DFT results

Compound; Symmetry; System; Theory; Remark; Result
InRhHf4; P4/mmm; +2.4% (001) biaxial strain, out-of-plane dimension fixed; DFT-LDA; -; computed band gap 0.00 eV
AgRbSiF6; P312; -; PET-MAD-S 1.6 (machine-learned potential); -; volume 17.2 Å³/atom
TiCrN2; P4/mmm; -; DFT (r2SCAN); -; "density of states within about 0.4 eV of the Fermi level 0.302 states/eV per atom; spin polarisation near the Fermi level -18.26 %"
In2H2O2SeS; Pm; -; r2SCAN+D4; -; "mean electronic relative permittivity 4.675; long-wavelength refractive index (mean over directions) 2.162"
Bi3SbS3Te3; Pm; under uniaxial strain of -1.6% in the [010] direction; rVV10; -; "energy relative to the unstrained cell 1.504 meV/atom; uniaxial stress, positive in tension -0.978 GPa"
CaAgCdSi2; I-4m2; -; SCAN; -; density of states within about 0.2 eV of the Fermi level 0.174 states/eV per atom
ZnNiPtSc; I-4m2; -; MACE-MPA-0 (machine-learned potential); -; lowest optical phonon at the zone centre (negative if imaginary) 119.3 cm⁻¹
AuNa3O; Pm-3m; -; WC; without LO-TO splitting; top optical phonon 381 cm-1
Hg6SeSTe4; C2; -; hybrid DFT (HSE06); -; computed band gap 1.55 eV
Hf3Zr3Ge2Si; P-62m; -; PET-OMat-S (machine-learned potential); -; volume 19.8 Å³/atom
PdSrH6; R-3m; -; revTPSS; -; volume 10.1 Å³/atom
ZnCuIr2; P4mm; -; r2SCAN+rVV10; -; "density of states within about 0.2 eV of the Fermi level 0.681 states/eV per atom; mean Fermi velocity 3.807 10⁵ m/s"
Zn5S3SeTe; R3m; ε_biax = +3% in the (10-10) plane; Stillinger-Weber (force field); -; "energy relative to the unstrained cell 16.63 meV/atom; mean in-plane stress, positive in tension 3.737 GPa"
InCuSiS4; I-4; ε_biax = -1% in the (001) plane; r2SCAN+D4; -; static permittivity 8.9
In3AlGe2S2; C2; keeping the AlIn3Si2S2 lattice; hybrid DFT (HSE06); -; computed smallest direct gap 1.149 eV
Mg2HgZnTe4; Pmm2; +1.6% biaxial strain in the (100) plane; PBE0; -; computed smallest direct gap 2.278 eV
AlGaB2N4; Amm2; -; DFT (r2SCAN); -; hole mass (harmonic mean over directions) 0.615 m_e
SrPbTeO6; P312; -; DFT (r2SCAN); -; computed smallest direct gap 2.453 eV
SnCaTe2; P4/mmm; -; DFT (PBEsol); without LO-TO splitting; top optical phonon 172 cm-1
BAl3P3Sb; Amm2; -; SOGGA; -; energy of formation -0.20 eV/atom
PbHf3; Cmcm; -; DFT (PBEsol); -; density of states within about 0.2 eV of the Fermi level 0.786 states/eV per atom
RbAgSnCl6; P312; -; DFT (r2SCAN); -; volume 32.1 Å³/atom
SnCuPd2; I4/mmm; ε_biax = -3% in the (010) plane; DFT (r2SCAN); -; volume 15.2 Å³/atom
GaLi2Rh; P4/mmm; -; hybrid DFT (HSE06); doubtful: it includes the strain energy of another functional's geometry; energy of formation -0.49 eV/atom
Zr3HfC; Pm-3m; -; DFT-LDA; -; density of states within about 0.2 eV of the Fermi level 1.163 states/eV per atom
W5NbTa2; P-4m2; -; DFT (PBEsol); -; bulk modulus 277 GPa
TaNaO2; P63/mmc; -; r2SCAN+D3(BJ); -; "lowest optical phonon at the zone centre (negative if imaginary) 62.60 cm⁻¹; mean electronic relative permittivity 6.967; long-wavelength refractive index (mean over directions) 2.639"
SrC2; C2/m; on the lattice of CaC2; GW (G0W0@r2SCAN); -; computed band gap 3.67 eV
Y2VAsO8; I-4m2; -; DFT (PBEsol); without LO-TO splitting; top optical phonon 897 cm-1
Cd2HgSeTe2; C2; -; DFT (r2SCAN); -; hole mass (harmonic mean over directions) 0.461 m_e
Au2EuSrP2; Imm2; keeping the SrCaAu2P2 lattice; hybrid DFT (HSE06); -; net moment 1.17 μB/atom
ZnLiKS2; I-4m2; -; DFT-LDA; -; computed smallest direct gap 2.563 eV